First-principles data

1. Zn_4 cluster on the clean AlN(10-10) surface, most stable flat-lying geometry: r2SCAN+rVV10 shortest Zn-Zn distance within the cluster 2.42 Å, shortest distance to a surface N atom 1.99 Å, net Bader charge on the cluster 0.45 e, net Hirshfeld spin moment on the cluster 0.4 μB, adhesion energy against the free cluster frozen in this shape (positive if bound) 4.18 eV
2. CH3CH(CH)OH adsorbate on Rh(111): RPBE//rev-vdW-DF2 (remark: the same calculation in rev-vdW-DF2 missed its lab check; some starts fell apart, so it may be short-lived) formation energy (against CH4(g), H2O(g) and H2(g)) 3.67 eV
3. B-Ta2O5 [C2/c], interstitial Mo: r2SCAN distance from the Mo atom to its nearest neighbour, O (charge 0) 2.08 Å
4. Σ11 (332)[1-10] symmetric tilt grain boundary in rock-salt TiC: PBEsol (remark: not checked against measurements) grain boundary energy 2.306 J/m²
5. aqueous-phase hydrolysis of the Si-O linkage by water in the SiF3-OSi(OH)3 cluster representing SiO2, extra explicit H2O: 3, medium: pure water, mechanism: associative: LC-ωPBE-D3(BJ)/SMD//B3LYP-D4 (remark: this method missed its lab check) Gibbs energy barrier at 25 °C (largest rise from the reactants or any minimum reached first) 29.9 kJ/mol, log10 of the Eyring rate per bond in s⁻¹ (25 °C, in pure water) 7.6
6. HfCp(NMe2)3 adsorbed on fluorinated monoclinic HfO2(-111), with 18.3 F per nm², undissociated, 0.76 molecules/nm²: r2SCAN+rVV10 (remark: the surface is metastable, as it has a lower form; a bond of the surface opens) shortest bond from adsorbate Hf to surface F 2.38 Å, shortest bond from adsorbate N to surface Hf 2.12 Å, largest change in Hf-N bond length on adsorption 0.272 Å, largest change in Hf-C bond length on adsorption -0.086 Å, largest change in C-N bond length on adsorption 0.051 Å
7. amorphous indium gallium oxide with an atomic In:Ga ratio of 1:5, Ga atom (bonded to 4 O; to 5 O without the defect; 2.16 Å from the defect) at an O vacancy (charge +2; the missing O was bonded to 3 Ga; nearest metals Ga at 2.0 Å, Ga at 2.2 Å, Ga at 2.3 Å, Ga at 3.2 Å and Ga at 3.9 Å): r2SCAN (remark: not checked against measurements; a learned potential made the glass; without the cell's charged background, about 0.2 eV higher per unit of positive charge; with the core hole its sign may differ) initial-state Ga 1s binding-energy shift (relative to its element's mean in the defect-free film) 0.31 eV, initial-state Ga 1s binding-energy shift (relative to the same atom without the defect) 0.50 eV
8. amorphous oxide with a metal composition of In:Ga:Zn = 3:1:1, O atom (bonded to 4 In; 3.39 Å from the defect) at an O vacancy (charge +2; the missing O was bonded to 2 In and 1 Zn; nearest metals In at 2.6 Å, In at 2.6 Å, Zn at 2.9 Å, Ga at 3.1 Å and In at 3.5 Å): r2SCAN (remark: not checked against measurements; a learned potential made the glass; includes a lasting rearrangement of the glass; without the cell's charged background, about 0.2 eV higher per unit of positive charge; with the core hole its sign may differ) initial-state O 1s binding-energy shift (relative to its element's mean in the defect-free film) 0.05 eV, initial-state O 1s binding-energy shift (relative to the same atom without the defect) -0.10 eV
9. surface reaction Ta(NH)Br(a) → TaNBr(a) + H(a) on the N termination of ε-TaN(10-11): harmonic transition-state theory on rev-vdW-DF2 (remark: this method missed its lab check on barriers) log10 of the forward rate constant in s⁻¹ (200 °C) 6.1, log10 of the forward rate constant in s⁻¹ (300 °C) 7.3, log10 of the forward rate constant in s⁻¹ (400 °C) 8.2, log10 of the backward rate constant in s⁻¹ (300 °C, per site at unit coverages) 0.6
10. CoSi2 [Fm-3m], isolated 0.75 nm thick (110) slab, 4 atomic layers thick, top surface covered by an ordered nitrogen overlayer at 5 atoms nm⁻²: r2SCAN density of states at the Fermi level (per atom of the conductor) 0.492 states/(eV atom)
11. β-Si3N4(0001) surface terminated with 6.0 NH2 and 6.0 NH per nm², band of the symmetric N-C stretch of CH3 bonded to N (mixed with the rock of CH3 bonded to N; 3 modes per cell) at the reacting site after the step N-H* + Hf(NMe2)4 → N-Hf(NMe2)3* + HNMe2, computational cell 1.5 nm² in area: PBEsol (remark: not checked against measurements; the product may have lower forms; rough, from few k-points) infrared intensity (per cell, summed over both in-plane directions) 440 km/mol
12. amorphous In-Ga-Zn oxide (In:Ga:Zn = 3:2:1), In atom (with a share of the trapped electrons; neighbours O at 2.05, 2.10 and 2.24 Å; nearest metal Ga at 2.62 Å; 2.09 Å from the defect) at an O vacancy holding one H (charge -1; as H on metal; the missing O was bonded to 2 In, 1 Ga and 1 Zn; nearest metals Ga at 2.1 Å, In at 2.1 Å, Zn at 2.4 Å, In at 2.5 Å and In at 3.6 Å): LAK on r2SCAN geometries (remark: such values missed their lab check, which had only other elements; a learned potential made the glass; metals trap two of the electrons, and in HSE06 such forms are almost never as stable as charge +1; includes a lasting rearrangement of the glass) quadrupole coupling C_Q of ¹¹⁵In -429 MHz, field-gradient asymmetry η 0.68